According to r2SCAN meta-GGA, Pd_Nb in D022 niobium trialuminide (1 in 9) has a substitution energy E_sub of 1.05 eV.

According to HSE06 hybrid DFT, W substituting for Mo in Hf2MoZn2 (space group Cmmm) (1 in 7) has a substitution energy E_sub of 0.41 eV.

At the r2SCAN meta-GGA level, Ce substituting for Sc in wolframite-type ScNbO4 (space group P2/c) (1 in 4) shows a substitution energy E_sub of 0.67 eV.

According to r2SCAN meta-GGA, Li_Au (site 4 of 5) in Mg₃Au₁₂In (space group P4/mmm) (1 in 24) has a substitution energy E_sub of -0.62 eV.

At the DFT (PBEsol) level, Ir_Pt in Hf₆PtSn (space group Pm3̄) (1 in 4) shows a substitution energy E_sub of 0.57 eV.

At the DFT-LDA level, In_Ge in ZrCuGe (space group I4/mmm) (1 in 10) (remark: doubtful: it includes the strain energy of another functional's geometry) shows a substitution energy E_sub of 1.60 eV.

According to HSE06 hybrid DFT, N_O in Y₂Sc₆O (space group Fm3̄m) (1 in 4) (remark: doubtful: it includes the strain energy of another functional's geometry) has a substitution energy E_sub of 2.22 eV.

According to HSE06 hybrid DFT, Cd_Mg in Li₂Mg₂BiAs (space group P4̄m2) (1 in 8) (remark: doubtful: it includes the strain energy of another functional's geometry) has a substitution energy E_sub of 0.72 eV.

According to r2SCAN meta-GGA, Pd_Al (site 1 of 2) in D022 vanadium trialuminide (1 in 27) has a substitution energy E_sub of 0.37 eV.

At the HSE06 hybrid DFT level, Cd_Sn in AuAg₂Sn (space group P4/mmm) (1 in 8) (remark: doubtful: it includes the strain energy of another functional's geometry) shows a substitution energy E_sub of -0.31 eV.

At the r2SCAN meta-GGA level, Ge_Si in gittinsite (CaZrSi₂O₇) (1 in 6) (remark: doubtful: the cell isn't fully relaxed) shows a substitution energy E_sub of 3.75 eV.

According to r²SCAN+rVV10, Ti substituting for Sn in 1T-SnSe2 (space group P-3m1) (1 in 9) has a substitution energy E_sub of -1.98 eV.

At the r2SCAN meta-GGA level, Ga substituting for Al in Heusler ScPd2Al (space group Fm-3m) (1 in 8) shows a substitution energy E_sub of 0.31 eV.

According to PET-OMat-S (machine-learned potential), Cl_Te in ScTeS (space group Cmcm) (1 in 12) has a substitution energy E_sub of -1.96 eV.

According to r2SCAN meta-GGA, Zn_Mg in MgPb₂SnS₄ (space group P1̄) (1 in 4) (remark: doubtful: the cells may differ in a second way, such as a distortion that only some of them made, so their differences needn't come from the stated change) has a substitution energy E_sub of 1.68 eV.

At the r²SCAN+rVV10 level, Si_P (site 3 of 3) in Al₄NP₃ (space group R3m) (1 in 12) shows a substitution energy E_sub of 2.79 eV.

According to r²SCAN+D3(BJ), Sc_Ta (site 1 of 2) in 4H(b)-tantalum diselenide (1 in 16) (remark: doubtful: the cells may differ in a second way, such as a distortion that only some of them made, so their differences needn't come from the stated change) has a substitution energy E_sub of -2.26 eV.

At the r²SCAN+rVV10 level, Na_Mg in MgCd₂ZnTe₄ (space group Pmm2) (1 in 4) shows a substitution energy E_sub of 1.39 eV.

According to DFT (PBEsol), Hf_Nb in Ti₃Ta₄NbC₄ (space group P3m1) (1 in 4) has a substitution energy E_sub of -0.02 eV.

At the r²SCAN+D3(BJ) level, Se_S (next to 1 Cd and 3 Mo) in Mo₆CdS₈ (space group R3̄) (1 in 16) shows a substitution energy E_sub of 0.67 eV.

At the r²SCAN+D3(BJ) level, Nb substituting for W (next to 3 S and 3 Te) in Ta2W2S7Te (space group P3m1) (1 in 8) (remark: doubtful: the cells may differ in a second way, such as a distortion that only some of them made, so their differences needn't come from the stated change) shows a substitution energy E_sub of -0.95 eV.

At the DFT (PBEsol) level, Pb_In in MgPd₃In₃ (space group R3̄m) (1 in 12) shows a substitution energy E_sub of 0.77 eV.

At the HSE06+D3(BJ) level, Sb substituting for As (6-fold site) in As2SSe2 (space group C2/m) (1 in 12) (remark: doubtful: it includes the strain energy of another functional's geometry) shows a substitution energy E_sub of -0.15 eV.

At the MACE-MPA-0 (machine-learned potential) level, Au_V in L10 VIr (1 in 16) shows a substitution energy E_sub of 1.34 eV.